First-principles data

formula  case  functional  remark  a-axis high-frequency permittivity ε∞  ion-clamped dielectric constant along b  cc component of the high-frequency dielectric tensor ε∞
rutile (100) TiO2/ZrO2 SL  alternating slabs of 5 and 1 cation planes, no applied stress, P2, directions indexed on the ideal rutile cell  PBEsol on r²SCAN+rVV10 geometries  this method missed its lab check; the rutile cell can't hold a distortion that may lower it  6.93  6.99  8.01
CdZrO3 (perovskite)  fully relaxed, R3c, pseudocubic setting, a ≤ b ≤ c  PBEsol  the same calculation in PBEsol on the r2SCAN+rVV10 structure missed its lab check  5.23  5.23  5.23